Computed values

Q: What does r²SCAN with semicore states give for an O atom (bonded to 2 In and 2 Zn at 1.95 to 2.31 Å) in a-InZnO (In:Zn = 1:2) (defect-free, melt-quenched sample 1) (remark: such values missed their lab check; a learned potential made the glass; the sign means little, as η is near 1)?
A: The electric quadrupole coupling constant C_Q of the O-17 nucleus is 2.34 MHz.

Q: What does binary-encounter-Bethe (BEB) theory on Hartree-Fock orbitals with an ωB97M-V threshold give for gaseous PCl2(OiPr) (name: dichloro(isopropoxy)phosphine) (remark: not checked against measurements)?
A: The σ$_{max}$ (total electron-impact ionization) is 17.7 Å² and the electron kinetic energy at the ionisation cross-section peak (E$_{peak}$) is 76 eV.

Task: estimate the ωB97M-V//ωB97X-D3(BJ) result for the gas-phase dissociation HNCO⁺ → CO + NH⁺ (parent molecule: isocyanic acid) (remark: not checked against measurements; a ground state's spin is unsure).
Answer: dissociation energy D_0 5.69 eV

Q: What does r²SCAN+rVV10 give for hexafluoroacetylacetone (enol) adsorbed on fluorinated β-Ga2O3(010), with 2.9 terminal F and 8.7 bridging F per nm² (coverage 0.73 per nm², intact) (remark: not checked against measurements; the surface is metastable, as it has a lower form)?
A: The E$_{slab}$+ads − E$_{slab}$ − E$_{ads}$,free is -1.54 eV.

Task: estimate the ωB97X-D3(BJ) result for the transition state (TS) of HfI$_{4}$(g) + cyclo[OSiH$_{2}$OSiH$_{2}$OSiH$_{2}$OSiH$_{2}$](g) → Hf(OSiH$_{2}$OSiH$_{2}$OSiH$_{2}$OSiH$_{2}$I)I$_{3}$(g) (singlet path; second reactant: a molecular model of a siloxane ring of four Si; surface modeled: silica) (remark: another of the model's groups binds in the highest saddle, which may lie too low).
Answer: bond-forming Si···I distance 2.62 angstrom and MBO of the forming Si–I bond 0.81

Q: What does r²SCAN+rVV10 give for the reaction Hf-N + NH3 → Hf-NH2 + H-N of one molecule with one Hf-N bond in amorphous Hf2Si2O5N2 (at one 2.01 Å bond picked for a low transition state and for a low product, with the attacked Hf bonded to 4 O and 2 N, and the leaving N to 2 Si and 1 Hf at angles of 121° and 138° to the bond, in the product) (remark: a learned potential made the glass; other bonds change too; the attacked bond doesn't fully break)?
A: The d(Hf–N) between the attacked and leaving atoms is 2.24 angstrom, the separation between the Hf under attack and the incoming molecule's N is 2.27 angstrom, the internuclear distance r from the transferred H to the N of the attacking molecule is 3.84 angstrom and the distance d(N–H) between the leaving and transferred atoms is 1.03 angstrom.

Task: estimate the B2GP-PLYP-D3(BJ)//ωB97X-D3(BJ) result for electron-impact cracking of FeF$_{2}$(CO)$_{4}$ gas to FeF(CO)$_{4}$⁺ + F + 2e⁻ (remark: not checked against measurements; a ground state's spin is unsure).
Answer: thermodynamic energy threshold E$_{thr}$ at 0 K 11.03 eV

Q: What does ωB97M-V//PBE0-D3(BJ) give for the gas-phase reaction WI5 → WI4 + I (remark: unsure, as CCSD(T) disagrees)?
A: The bond dissociation enthalpy (BDE) at 298 K is 85.8 kJ mol⁻¹, the G(products) − G(reactants) at 298 K and 1 bar is 50 kJ mol⁻¹, the G(products) − G(reactants) at 500 K and 1 bar is 25 kJ mol⁻¹ and the G(products) − G(reactants) at 700 K and 1 bar is 0.0 kJ mol⁻¹.

Q: What does PBEsol (partly with r²SCAN force constants) + T-matrix and Boltzmann transport give for an As$_{\mathrm{Sb}}$ center in cubic AlSb (BTE-RTA at 300 K, neutral defect density of 1e20 cm^-3) (remark: the same calculation in r2SCAN missed its lab check)?
A: The frequency up to which the spectral thermal conductivity integrates to 50% of κ$_{lat}$ is 1.1 THz and the mean free path below which phonons carry 50% of the heat is 590 nm.

Task: estimate the LAK ΔSCF on r²SCAN geometries result for an In atom (with a share of the trapped electrons; neighbours O at 2.21, 2.28 and 2.37 Å; nearest metal Zn at 3.04 Å; 4.13 Å from the defect) at interstitial H (charge -1; as a hydroxyl; nearest metals Ga at 2.4 Å, Zn at 2.6 Å, In at 3.0 Å, Ga at 3.1 Å and Zn at 3.3 Å) in amorphous multicomponent oxide with In, Ga and Zn cations in a mole ratio of 1:3:2 (remark: not checked against measurements; a learned potential made the glass; metals trap two of the electrons, and in HSE06 such forms are almost never as stable as charge +1; includes a lasting rearrangement of the glass; without the cell's charged background, about 0.2 eV higher per unit of positive charge).
Answer: ΔE$_{B}$(In 3d) with respect to the pristine-film In average -0.34 eV

Q: What does rev-vdW-DF2 give for the band of the Hf-N stretch of N bonded to two C and Hf (mixed with the rock of CH3 bonded to C; skeletal bend at N bonded to two C and Hf; 2 modes per cell) at the reacting site after the step Hf(NEtMe)4 → Hf(NEtMe)3* + NEtMe* on unpassivated Si(100) reconstructed into asymmetric dimers with p(2×2) periodicity (1.2 nm² per periodic cell) (remark: the product may have lower forms)?
A: The harmonic band position averaged over modes with intensities as weights is 566 1/cm.

Task: estimate the transition-state theory on r²SCAN+rVV10 result for the reaction phenol → OPh* + H* (by O-H scission) on clean molybdenum (110) surface (lateral cell area 1.12 nm², under 10 Pa of gas) (remark: this method missed its lab check on sticking probabilities).
Answer: log10 of the net rate per site in s⁻¹ at 150 °C, ignoring competing reactions 4.4, log10 of the net rate per site in s⁻¹ at 250 °C, ignoring competing reactions 4.4, log10 of the net rate per site in s⁻¹ at 350 °C, ignoring competing reactions 4.3 and log10 of the net rate per site in s⁻¹ at 450 °C, ignoring competing reactions 4.3

Task: estimate the LAK on r²SCAN geometries result for an In atom (neighbours O at 2.06, 2.08, 2.10 and 2.16 Å; nearest metal Ga at 3.19 Å; 4.06 Å from the defect) at an O vacancy (charge +1; the missing O was bonded to 1 In, 1 Ga and 1 Zn; nearest metals Ga at 1.7 Å, Zn at 2.0 Å, In at 2.1 Å, In at 3.2 Å and Zn at 3.5 Å) in amorphous multicomponent oxide with In, Ga and Zn cations in a mole ratio of 2:3:1 (remark: a learned potential made the glass; this form is never the stable one in HSE06).
Answer: s contribution to the local spin moment in the PAW sphere 0.007 electrons, p spin population ρ$_{p}$ inside the atom's PAW sphere 0.003 electrons and d contribution to the atomic spin moment inside the PAW sphere 0.000 electrons

Q: What does HSE06 give for HfO$_{2}$ (polar orthorhombic, No. 29) doped with La on 3.12% of cation sites and F on 1.56% of anion sites (zero stress, single Hf$_{31}$LaO$_{63}$F SQS, single domain, axis 1 ∥ long axis, axis 3 ∥ P (fluorite reference)) (remark: not checked against measurements)?
A: The second-order elastic constant C11 is 366 GPa, the second-order elastic constant C22 is 410 GPa, the second-order elastic constant C33 is 399 GPa, the second-order elastic constant C23 is 133 GPa, the second-order elastic constant C13 is 105 GPa and the second-order elastic constant C12 is 142 GPa.

Q: What does r²SCAN with HSE06 band edges give for a B$_{\mathrm{O}}$ center in MgO in Fm$\bar{3}$m (remark: an unsure finite-size correction)?
A: The zero-phonon line for electron capture in charge state +4 is 4.91 eV, the relaxation energy for electron capture in charge state +4 is 1.46 eV, the ⟨ħω⟩ (e⁻ capture, initial q = +4) is 86 meV, the lower bound on the Huang–Rhys factor S for electron capture in charge state +4 is 16.9, the classical electron capture barrier for charge state +4 is 2.04 eV and the emission linewidth at room temperature for electron capture by the +4 charge state is 0.87 eV.

Task: estimate the r²SCAN+rVV10//rev-vdW-DF2 result for N$_{2}$H$_{4}$ adsorbed on the Rh(111) surface precovered with 6.0 × 10^14 Cl atoms/cm² (slab cell with a surface area of 1.01 nm²) (remark: the same calculation in rev-vdW-DF2 missed its lab check on clean surfaces; the slab's lower magnetic state isn't used).
Answer: chemisorption or physisorption energy (negative if bound) -2.03 eV and ΔΔE_ads vs. clean surface (positive = weaker binding) -0.26 eV

Q: What does r²SCAN+rVV10 give for the tetragonal (P42/nmc) phase of HfO$_{2}$ doped with La on 12.5% of cation sites, with 3.12% of the O sites vacant for charge compensation (in-plane lattice fixed to the polar phase's (111) plane at 0% biaxial strain, most stable orientation of this phase, one Hf$_{28}$La$_{4}$O$_{62}$ special quasirandom structure) (remark: not checked against measurements; the tetragonal cell is distorted, and is tetragonal only on average; nearer to cubic than to tetragonal)?
A: The ε$_{∞}$ (mean) is 4.68.

Task: estimate the rev-vdW-DF2 result for Mo adatom on a free-standing 1H-TaS$_{2}$ monolayer with a V_S2 column vacancy (top and bottom S of the same column missing) (remark: the same calculation in r2SCAN+rVV10 missed its lab check).
Answer: depth of the deepest binding site below the free-atom energy (positive if bound) 5.66 eV, E$_{TS}$ − E$_{free}$ atom for penetration through the sheet -3.40 eV, energy change on moving one Mo atom from the bulk to its most stable site 1.10 eV, energy change on moving one Mo atom from the bulk to the transition state for crossing the sheet 3.37 eV, energy relative to an adatom on the pristine sheet at its deepest site -0.64 eV and transition-state energy for passing through the sheet, relative to an adatom on the pristine sheet 1.62 eV

Q: What does CCSD(T)//ωB97X-D3(BJ) give for gaseous P(SH)3 (name: tris(sulfanyl)phosphine) (remark: not checked against measurements)?
A: The VIE is 8.85 eV, the ionization energy (adiabatic) is 8.49 eV, the adiabatic electron affinity (AEA) with the anion as a loose complex of fragments is 1.26 eV and the VDE of the anion (dissociated into weakly bound fragments) is 1.93 eV.

Q: What does PBEsol ΔSCF on r²SCAN+rVV10 geometries give for a surface Hf atom (bonded to 6 O, and to C of the adsorbate; 3.3 Å below the adsorbate-free surface's top heavy atom) beside intact adsorbed CO on a-HfO$_{2}$ (6.7 OH/nm²) (surface concentration Γ = 0.84 nm⁻²) (remark: its lab check passed, but had no case like this; one small patch, and a learned potential made the glass; its calibration, in a metal, may not carry over; less sure for a transition metal in a compound)?
A: The hafnium 4f7/2 ionisation energy referred to the adsorbate-free surface's vacuum level after calibration against a single measured line is 20.45 eV.

Task: estimate the r²SCAN+rVV10 result for wz-AlN ((0001) film, in-plane biaxial strain -2%, best (lowest) unconstrained path found for reversing P in 48 f.u.).
Answer: cell volume per cation at the saddle point 20.52 Å^3, c/a (TS) 1.684 and calculated E$_{gap}$ (at the transition state) 4.7 eV

Task: estimate the ωB97M-V//ωB97X-D3(BJ) result for gaseous Rh(cyclo[CH2CH2CHCHCH2CHCHCH])(acac) (acac: acetylacetonate).
Answer: multiplicity of the electronic ground state 2

Task: estimate the r²SCAN with a full core hole result for an O atom (neighbours In at 2.07 Å (which has 6 O), In at 2.07 Å (5 O), In at 2.11 Å (6 O)) in amorphous In-Ga oxide (In:Ga = 3:1) (defect-free, quenched sample 4, 1 eV broadening, energy scale calibrated to ZnO's measured peak) (remark: not checked against measurements; a learned potential made the glass).
Answer: absolute height of the 1st of 2 peaks in the oxygen K-edge absorption spectrum 1.08 Mb and O K-edge absorption cross section at the 2nd of 2 peaks 0.77 Mb

Task: estimate the r²SCAN+rVV10 result for one Ru atom on a free-standing graphene monolayer with a divacancy and 4 substitutional O at its rim (remark: not checked against measurements; the atom falls into the opening, which then holds it; a hop in from further out wasn't calculated; leaving the opening costs more).
Answer: out-of-plane migration barrier through the layer from the landing site 0.00 eV